DFT results

## tetragonal IrCeSi₃ (space group I4mm), in the LuIrSi₃ lattice
PBEsol+U+SOC results
density of states within about 0.2 eV of the Fermi level: 1.185 states/eV per atom

## orthorhombic NiIr₂ (space group Immm)
DFT (LDA) results
density of states within about 0.2 eV of the Fermi level: 1.077 states/eV per atom
mean Fermi velocity: 3.822 10⁵ m/s